DFT results

Sn6Ge5Pb (P3m1) by PET-MAD-S 1.6 (machine-learned potential) -> volume 30.8 Å³/atom
CaAg2SnTe4 (I-42m) by PET-OMAD-S (machine-learned potential) -> lowest optical phonon at the zone centre (negative if imaginary) 20.79 cm⁻¹
BaPb₄Te₅ (No. 71) by DFT (PBEsol) -> calculated smallest direct gap 1.183 eV
CoPt4Cu3 (P3m1) by PET-OMat-S (machine-learned potential) -> bulk modulus 193 GPa
Co₃Sb₄Sr₂ (No. 115) by DFT (PBEsol) -> formation energy -0.42 eV/atom
Hf₂SnTe₆ (No. 12), fixed Hf₂VTe₆ cell by r²SCAN+D3(BJ) -> bulk modulus 36 GPa
Hg₆S₃Se₂Te, two-dimensional crystal by DFT (r2SCAN) -> mean electron effective mass 0.24 m_e
Hf3Mn5Zn2 (Amm2) by PBEsol+DMFT -> largest lasting moment of a d shell in the paramagnet 1.595 μB, largest instantaneous moment of a d shell 2.522 μB, mass enhancement of the quasiparticles 2.362
PH4Br (P4/nmm) by GLLB-SC -> calculated smallest direct gap 7.278 eV
Ni5Si (Pmmn), spins alternating (100) planes by DFT (PBEsol) -> net magnetic moment 0.00 μB/atom
lutetium arsenate (No. 141) by hybrid DFT (HSE06) -> onset of strong absorption (10 per μm) 7.148 eV, reflectance at 589 nm 7.949 %, refractive index at 589 nm 1.785, extinction coefficient at 589 nm 0.000, refractive index at 193 nm 2.101, extinction coefficient at 193 nm 0.070
chalcopyrite silver aluminum telluride, -1.5% (100) biaxial strain by r²SCAN-L -> hole mass (harmonic mean over directions) 0.341 m_e